Calculated properties

Formula; Space group; System; Theory; Remark; Surface energy [J/m2]; measured
NiPd; P-6m2; (11-20) surface plane, 9.3 Å slab; PBEsol; -; 1.91; -
alpha-ZrSi; Pnma; (010) surface, 3.8 Å film; PET-OMAD-S (machine-learned potential); -; 2.03; -
HfO2; P42/nmc; (100) surface plane, 7.1 Å slab; r²SCAN; doubtful: it includes the strain energy of another functional's geometry; 1.30; -
CoNi2Si6; I4/mmm; (100) surface plane, 5.7 Å slab; MACE-MPA-0 (machine-learned potential); -; 1.37; -
Be3MgO4; Cm; (010) surface plane, 7.1 Å slab; r²SCAN; doubtful: it includes the strain energy of another functional's geometry; 1.02; -
AsGaInSb; P3m1; (11-20) surface plane, 8.6 Å slab; PBE+D3; doubtful: it includes the strain energy of another functional's geometry; 0.38; -
Li2NbO6Ta; R-3; (11-20) surface plane, 10.3 Å slab; vdW-DF-C09; doubtful: it includes the strain energy of another functional's geometry; 1.40; -
ReSi4V; C2/m; (100) surface plane, 19.1 Å slab; PET-OMat-S (machine-learned potential); -; 2.23; -
AlBN2; P3m1; (11-20) surface plane, 8.6 Å slab; r²SCAN; doubtful: it includes the strain energy of another functional's geometry; 1.10; -
PbSeSnTe; R3m; (11-20) surface plane, 4.4 Å slab; PBEsol; -; 0.26; -
MgZnO2; Cmmm; (100) surface, 3.9 Å film; rigid-ion Morse (force field); -; 3.01; -
perovskite BaS3Zr; -; (100) surface plane, 7.1 Å slab; PET-OMat-S (machine-learned potential); -; 0.41; -
AsCeRh; Pnma; (010) surface plane, 8.6 Å slab; LDA; -; 1.54; -
InGaNSb; R3m; (11-20) surface, 7.8 Å film; PET-MAD-S 1.6 (machine-learned potential); -; 0.33; -
GaInN2; P3m1; (11-20) surface plane, 6.7 Å slab; PET-MAD-S 1.6+D3(BJ) (machine-learned potential); -; 1.61; -
hcp Cd; P63/mmc; (10-10) surface, 7.6 Å film; WC; doubtful: it includes the strain energy of another functional's geometry; 0.50; Cd (phase not stated): mean surface energy = 0.675 J/m² (563 to 573 K)